Calculated properties

C substituting for Si at the coherent interface of C54 TiSi2(001) with O-terminated α-quartz SiO2(0001) (substituting for Si 1.2 Å from the interface plane, one solute atom per 0.59 nm², matched at 1:1 surface cells, rotated by 0.1°, SiO2 strained by -2.9% and -3.4%, with a the shortest axis and c the longest) was studied in r²SCAN (remark: not checked against measurements; an idealized interface, with no sites tried inside the SiO2; the solute relaxes over 1 Å off that site), where its segregation energy from its most stable form, off the lattice sites beside an empty Si site, in bulk TiSi2 (negative if bound) equals -2.96 eV.